With HSE06 on r²SCAN+rVV10 geometries, we obtain for an unsupported (100) nanosheet comprising 6 cationic layers of m-Hf₀.₅Zr₀.₅O₂ (P21/c) (ordering: alternating Hf/Zr planes, surface substitution: O → 2 F, substitutions per face per cell: 1, cell area: 27 Å²) (remark: not checked against measurements; the k-mesh can miss a band edge) an ionization energy (IE) on the side with the higher vacuum energy of 9.93 eV, an IP (surface with the lower vacuum level) of 9.80 eV, a depth of the conduction band minimum below the higher of the two surface vacuum levels of 4.45 eV, an E_vac − E_CBM on the side where the vacuum level is lower of 4.33 eV and a theoretical E_gap (counting any surface states) of 5.5 eV.
Calculations on one Xe atom in hydrogenated amorphous carbon (a-C:H, 36 at.% H, C₉₆H₅₄ cell) (diffusion bottleneck of a single cell, 15-atom C ring, center 0.39 Å from the nearest atom of the guest-free host, shortest contact d(Xe–C) = 2.04 Å) with r²SCAN+rVV10 (remark: the glass is a bond-switching model; the gas is partly an ion, which semilocal DFT favours) yield a length of the diffusive jump over the energy barrier of 7.2 angstrom, a Δr_max of the glass atoms (initial to final state of the jump) of 3.4 angstrom, a diffusion barrier of that individual hop from its less stable site, with coarser settings of 6.68 eV and an Em of that single hop from its lower-energy site (coarser settings) of 7.16 eV.
Calculations on a freestanding (001)-oriented brookite (Pbca) TiO₂ film 4 cation layers thick (indexed with a = 9.2 Å, b = 5.4 Å, c = 5.1 Å, no adsorbates) with r²SCAN+rVV10 (remark: not checked against measurements) yield a separation of cation layers 1 and 2 (layer 1 outermost, mean of the two faces) of 2.492 angstrom and a separation of cation layers 2 and 3 (layer 1 outermost, mean of the two faces) of 2.657 angstrom.
With r²SCAN+rVV10, we obtain for HfO₂ in the tetragonal P42/nmc phase (lattice-matched to the polar phase's (111) plane under -1% biaxial strain, in its own preferred orientation by energy) (remark: not checked against measurements) a pseudocubic short-axis length of 5.033 angstrom, an intermediate pseudocubic lattice constant of 5.035 angstrom and a longest edge of the pseudocubic cell of 5.178 angstrom.
With rev-vdW-DF2, we obtain for RhO(Me-amd) on Rh(111) (Me-amd: N,N'-dimethylacetamidinate) (remark: this method missed its lab check) a formation energy w.r.t. Rh(s) + CH₄(g) + NH₃(g) + H₂O(g) + H₂(g) of 4.50 eV.
Calculations on the gas-phase reaction GeBr4 + H2O → GeBr3(OH) + HBr with transition-state theory on ωB97M(2)//PBE0-D3(BJ) (remark: not checked against measurements; the barrier from the reactants' complex may be much higher) yield a log10(k_obs/s⁻¹) under pseudo-first-order conditions, 100 Pa co-reactant, 200 °C of -8.2, a log10(k_obs/s⁻¹) under pseudo-first-order conditions, 100 Pa co-reactant, 300 °C of -6.3 and a log10(k_obs/s⁻¹) under pseudo-first-order conditions, 100 Pa co-reactant, 400 °C of -4.9.
Calculations on N in place of O at the head-to-tail 90° domain wall on (011) in polar orthorhombic (Pca21) HfO2 (a twin that exchanges b and c, by the operation (a,c,b), charge -1, defect at (0.25, 0.75, 0.75) of the non-polar parent's cell, 3-fold O site, one defect per 74 Å² of wall) with r²SCAN+rVV10 (remark: not checked against measurements; the periodic cell distorts the wall's potential step; uncorrected for its images' field, which can attract the wall) yield an absolute difference in defect energy between the two domains of 0.000 eV.
With detailed balance with unit sticking on rev-vdW-DF2, we obtain for TiCpCl3 adsorbed on Al-terminated Al3Ti(110) (remark: this method missed its lab check on binding energies) a log₁₀ of the desorption rate coefficient in s⁻¹ at 200 °C of 7.6, a log₁₀ of the desorption rate coefficient in s⁻¹ at 300 °C of 9.1 and a log₁₀ of the desorption rate coefficient in s⁻¹ at 400 °C of 10.2.
Calculations on Y-doped wurtzite Al₀.₇₅Sc₀.₂₅N with Y on 8.33% of cation sites ((0001) epitaxial film, +1% biaxial strain, alloy modeled by one Al₃₂Sc₁₂Y₄N₄₈ SQS) with DFT-r2SCAN (remark: not checked against measurements) yield a lattice constant a of 3.320 angstrom and a lattice parameter c of 4.990 angstrom.
Calculations on an O atom (bonded to 1 In, 1 Ga and 1 Zn; to 1 In, 2 Ga and 1 Zn without the defect; 2.27 Å from the defect) at an O vacancy (charge +2; the missing O was bonded to 1 Ga and 3 Zn; nearest metals Zn at 2.2 Å, Zn at 2.4 Å, Ga at 2.7 Å, Zn at 2.9 Å and In at 3.5 Å) in a-In–Ga–Zn–O with cation ratio In:Ga:Zn = 1:2:1 with DFT-r2SCAN (remark: such values missed their lab check; a learned potential made the glass) yield an electric quadrupole coupling constant C_Q of the O-17 nucleus of 4.82 MHz and an EFG tensor asymmetry of 0.28.
Calculations on the gas-phase reaction NbI3 → NbI2 + I with rev-vdW-DF2//PBE0-D3(BJ) (remark: not checked against measurements) yield a ΔH_298K of reaction of 302.1 kJ/mol.
With r²SCAN with semicore states, we obtain for an In atom (bonded to 5 O at 2.07 to 2.27 Å) in a-In–Ga–Zn–O with cation ratio In:Ga:Zn = 2:2:1 (defect-free, melt-quenched sample 6) (remark: such values missed their lab check, which had only other elements; a learned potential made the glass) a ¹¹⁵In quadrupolar coupling constant C_Q of -183 MHz.
Calculations on acetylacetone (enol) adsorbed on β-Si3N4(0001) with 6.0 OH and 6.0 NH per nm² (coverage 0.67 per nm², intact) with r²SCAN+rVV10 (remark: the surface is metastable, as it has a lower form) yield a shortest H···O hydrogen-bond distance (surface O-H donor) of 1.64 angstrom, a maximum change in O–H bond length upon adsorption of -0.020 angstrom, a maximum change in C–O bond length upon adsorption of 0.017 angstrom and a largest change in d(C–C) from the free to the adsorbed molecule of -0.012 angstrom.
Calculations on gaseous AgS⁻ (singlet, anion of: silver monosulfide) with ωB97X-D3(BJ) yield an interatomic distance d(Ag-S) of 2.244 angstrom.
With PBEsol on rescaled r²SCAN geometries, we obtain for an isolated 3.11 nm thick (111) slab of Ir in Fm3̄m (14 atomic layers thick, top surface covered by an ordered oxygen overlayer at 7.8 atoms nm⁻², T = 300 K, current ∥ [101̄]) (remark: not checked against measurements) a width-normalised Sharvin conductance GSh/W of 57.6 G₀/nm, a Sharvin conductance per unit area of 1.44 ×10¹⁵ S/m², a ratio of ballistic conductance per cross-sectional area to that of the bulk of 0.705, a conductivity ratio σ/σ_bulk assuming equal, constant relaxation times of 0.519 and a ballistic conductance normalised by that of the bare film for the same transport direction of 0.821.
With ωB97X-D3(BJ), we obtain for the abstraction reaction TiBr₄ + H → TiBr₃ + HBr in the gas phase a doublet TS entropy relative to isolated reactants (T = 298 K, p = 1 bar) of -68.2 J/(mol K) and a change in zero-point energy on going from the free reactants to the doublet transition state of 2.1 kJ/mol.
With r²SCAN+rVV10, we obtain for the reaction AlCl3 → AlCl2* + Cl* at a full inhibitor layer of aniline (bound by aniline → C6H6N* + ½ H2; 1.9 per nm²), less one molecule per cell, on bare Ru(0001) surface (slab cell with a surface area of 1.57 nm²) a reacting Al-Cl distance at the transition state of 2.47 angstrom, a reacting Al-Ru distance at the transition state of 4.10 angstrom and a reacting Cl-Ru distance at the transition state of 3.35 angstrom.
With DFT-r2SCAN, we obtain for a C self-interstitial adjacent to interstitial O in 4H-SiC (ground-state configuration in each charge state) (remark: not checked against measurements) a lowest diagonal component of the elastic dipole tensor in its principal axes, for charge state +2 and a Fermi level at the valence band edge (positive if it swells the crystal) of 13.0 eV, an intermediate principal value of the elastic dipole tensor (positive = expansive) for charge state +2, Fermi level at the VBM of 15.8 eV and a P_max(q = +2, EF = E_VBM), largest eigenvalue of the elastic dipole tensor (positive = expansion) of 49.0 eV.
Calculations on the band of the Si-Si stretch of SiH3 bonded to Si (one mode per cell) at the reacting site after the step Si2H6(g) → Si2H5* + H* (at neighbouring atoms of two dimers in one row (bare Ge and bare Ge)) on (2×1) reconstruction of clean Ge(001) (A_cell = 2.6 nm²) with DFT-PBEsol (remark: the product may have lower forms) yield an avg. bond length (stretching bonds) of 2.342 angstrom.
Calculations on a Si atom (bonded to N and 3 C) of intact adsorbed SiMe3(NMe2) on OH-terminated amorphous Al₂O₃ (7.2 OH nm⁻²) (adsorbed at an areal density of 0.90/nm²) with r²SCAN on r²SCAN+rVV10 geometries (remark: one small patch, and a learned potential made the glass; the surface is metastable, as it has a lower form) yield a Si Bader charge (ground state) of 2.84 e, a Bader atomic charge q(Si) in the core-hole final state, hole charge counted of 1.97 e and a gain in QTAIM electron population of the adsorbate due to the core hole (exaggerates the charge transfer) of 0.09.
With HSE06 on r²SCAN geometries, we obtain for an O atom (bonded to 4 Ga; 3.05 Å from the defect) at an O vacancy holding two H (charge +2; as one H on metal and a hydroxyl; the missing O was bonded to 3 Ga; nearest metals Ga at 2.0 Å, Ga at 2.2 Å, Ga at 2.6 Å, Ga at 3.2 Å and Ga at 3.4 Å) in amorphous indium gallium oxide with an atomic In:Ga ratio of 1:5 (remark: such values missed their lab check; a learned potential made the glass) an electric quadrupole coupling constant C_Q of the O-17 nucleus of -1.95 MHz.
Calculations on Si-H oxidation of SiHF₂-H by CH3COOOH(aq) (stepwise oxidation mechanism, 3 additional explicit waters, etchant concentration 1 mol/L) with LC-ωPBE-D3(BJ)/SMD//B3LYP-D4 (remark: this method missed its lab check) yield a free energy of the pre-reaction complex with respect to the isolated reactants at 25 °C of 28.8 kJ/mol, a ΔG‡(TS1) vs. separated reactants (Si–O formation + H transfer, 25 °C) of 26.7 kJ/mol, a Gibbs free energy of the intermediate (adduct) relative to the separated reactants at 25 °C of 28.0 kJ/mol, a ΔG(TS2) vs. separated reactants (O–H formation, Si–H and O–O scission, H transfer, 25 °C) of 95.7 kJ/mol and a ΔG of the product complex vs. separated reactants (25 °C) of -441.1 kJ/mol.
Calculations on one CO2 molecule in hydrogenated a-Si containing 10 atomic percent hydrogen (represented by H₁₂Si₁₀₈) (most stable site in a single supercell, center 2.53 Å from the nearest unperturbed host atom, shortest guest–host distance d(O–H) = 2.52 Å) with rev-vdW-DF2 on r²SCAN+rVV10 geometries (remark: not checked against measurements; a learned potential made the glass; for the intact gas, which may also react with the glass) yield an E_sol (vs. free gas, < 0 if bound) of -0.26 eV.
Calculations on one Re atom on free-standing monolayer h-BN with a six-atom hole (one ring) with rev-vdW-DF2 on r²SCAN+rVV10 geometries (remark: the same calculation in r2SCAN+rVV10 missed its lab check; a second code binds it more weakly) yield a depth of the deepest binding site below the free-atom energy (positive if bound) of 6.35 eV.
With PBE0-D3(BJ)/SMD//B3LYP-D4, we obtain for attack of H₂O₂ on the oxidized germanium nitride surface model Ge(OH)₃-NH₂ in water that cleaves Ge–N and leaves O–O intact (plus 3 explicit H2O, etchant conc. 1 M, proceeding associatively) (remark: this method missed its lab check) an Int3 adduct free energy vs. free reactants (25 °C) of 16.7 kJ/mol, a relative Gibbs energy of TS4 (Ge-O bond breaking, 25 °C, separated reactants set to zero) of 23.2 kJ/mol, a G_rel of the 4th intermediate (adduct, 25 °C, separated reactants as reference) of -18.5 kJ/mol, a G(TS5, Ge–N cleavage) − G(separated reactants) at 25 °C of 20.3 kJ/mol and a ΔG of the product complex vs. separated reactants (25 °C) of -8.3 kJ/mol.
Calculations on gaseous Ni(dmap)2 (dmap: 1-dimethylamino-2-propoxo) with ωB97M(2)//PBE0-D3(BJ) (remark: a ground state's spin is unsure) yield a singlet–triplet splitting, ET − ES of 67.8 kJ/mol.
With r²SCAN on r²SCAN+rVV10 geometries, we obtain for reacted XeF2 (split into Xe (with no bond to the surface) and 2 × F (on Al)) on bare NiAl (110) substrate (adsorbed at an areal density of 1.08/nm²) (remark: other products may be lower) an adsorbate-modified work function of 4.84 eV.
Calculations on OH adsorbed on Mo(110) precovered with 8.9 Cl per nm² (1.12 nm² cell) with optB88-vdW//rev-vdW-DF2 (remark: the same calculation in rev-vdW-DF2 missed its lab check on clean surfaces; the layer rearranges into a higher form than its reference, and a lower one may exist) yield a formation energy referenced to gas-phase H₂O and H₂ of -0.74 eV and an E_ads − E_ads(clean surface), positive if weaker of 0.72 eV.
Calculations on As on Cd's site in wurtzite CdSe in P63mc with DD-RSH-CAM (remark: a charge may not be stable) yield a zero-phonon energy for electron capture at a centre of charge +2 of 1.70 eV, a relaxation energy E_rel (electron capture, initial charge +2) of 0.41 eV, a mean phonon energy Eph for capture of an electron by the +2 charge state of 23 meV, a lower-bound Huang-Rhys factor for capture of an electron by the defect with charge +2 of 17.5, a classical electron capture barrier ΔEb (initial charge +2) of 1.00 eV and a PL band maximum ħω_max for radiative capture of a CBM electron in charge state +2 of 1.28 eV.
Calculations on a Zn atom (neighbours O at 1.87, 1.94, 1.96 and 2.37 Å; nearest metal Zn at 2.79 Å; 2.82 Å from the defect) at interstitial H (charge +1; as a hydroxyl; nearest metals Zn at 2.4 Å, Zn at 2.4 Å, In at 2.6 Å, Zn at 2.8 Å and Zn at 2.9 Å) in a-In–Ga–Zn–O with cation ratio In:Ga:Zn = 3:1:1 with HSE06 ΔSCF on r²SCAN geometries (remark: not checked against measurements; a learned potential made the glass; without the cell's charged background, about 0.2 eV higher per unit of positive charge) yield a ΔEB(Zn 2p) with respect to the pristine-film Zn average of 0.38 eV.
Calculations on interstitial H in diamond cubic Si in Fd3̄m (+1 charge state, 1 × 10²⁰ defects per cm³, excluding phonon scattering by free carriers) with PBEsol (partly with r²SCAN force constants) + T-matrix and Boltzmann transport (remark: the same calculation in r2SCAN missed its lab check on dopants that give free carriers; rough, as an atom is too loosely held to be harmonic; rough, as it relaxed to another structure than r2SCAN's; that move may be an artifact of one k-point; rough, as its distortion may be an artifact of one k-point) yield a mean defect-induced phonon scattering rate at 1 THz of 0.040 ns⁻¹, a mean defect-induced phonon scattering rate at 1.5 THz of 0.24 ns⁻¹, a mean defect-induced phonon scattering rate at 2 THz of 1.1 ns⁻¹, a mean defect-induced phonon scattering rate at 3 THz of 78 ns⁻¹, a mean defect-induced phonon scattering rate at 4 THz of 52 ns⁻¹ and a mean defect-induced phonon scattering rate at 6 THz of 45 ns⁻¹.
With r²SCAN+rVV10, we obtain for F/c-TaN(100) (cubic phase) with 5.2 F atoms nm⁻² adsorbed on the originally clean surface (A = 0.77 nm² per surface cell) (remark: from a provisional projection; r2SCAN+rVV10's magnetism here may be an artefact; the starting surface has a lower form) an average F–Ta ICOHP of added F bonded to 1 Ta of -6.81 eV and an ICOBI bond index of the F–Ta bonds, averaged over added F with Ta coordination number 1 of 0.76.